First-principles data

CV2, slab cut parallel to the (10-10) plane, film thickness ~10 Å | SCAN | electronic DOS in a window of about ±0.2 eV centered on the Fermi energy 0.696 states/eV per atom